Simulation summary

crystal; space group; method; remark; energy of formation [eV/atom]
B3PAsSb; No. 8; DFT (r2SCAN); -; 0.0
CdLi2SiSeSTe2; No. 8; r2SCAN+D3(BJ); -; -0.8
Au2HgPbTe4; I-42m; OFR2; -; -0.1
Cd4S3Te; P-4m2; SCAN; doubtful: it includes the strain energy of another functional's geometry; -0.7
Hg5SSe4; No. 119; PET-MAD-S 1.6 (machine-learned potential); -; -0.2
WMnB4; No. 71; DFT (r2SCAN); doubtful; -0.2
PbCdSn2Se4; Pmmm; DFT (LDA); -; -0.5
Ni3CaB; No. 99; AM05; -; -0.2
RhIrV; No. 194; hybrid DFT (HSE06); -; -0.5
AlHfSc2N; No. 123; MS2; -; -1.0
Nb3Sc4Se; No. 65; rev-vdW-DF2; -; 0.2
HgPbF6; R-3; AM05; -; -1.8
Cd2Mg2Cs4As3P; No. 42; DFT-PBEsol; -; -0.6
ZnLi2AsS4; No. 121; rev-vdW-DF2; doubtful: it includes the strain energy of another functional's geometry; -0.8
RhPtScMg; No. 216; AM05; doubtful: it includes the strain energy of another functional's geometry; -0.9
Al7P2As4Sb; No. 160; AM05; doubtful: it includes the strain energy of another functional's geometry; -0.4
Al3Ir3Zr2HfMg3; No. 44; DFT (r2SCAN); -; -0.7
Ca2SrBaO2Te2; No. 156; DFT (LDA); -; -2.2
In6Zn3Hf2La; No. 12; r2SCAN+SOC; -; -0.3
CaCdSi; P4/nmm; AM05; doubtful: it includes the strain energy of another functional's geometry; -0.3
RhIrTi2; No. 225; DFT-PBEsol; -; -0.8
RuLi; No. 187; SevenNet-l3i5 (machine-learned potential); -; 0.1
GaZrCN; R3m; RPA@r2SCAN; -; -0.4
Fr2LuAgBr6; Fm-3m; OFR2; -; -1.8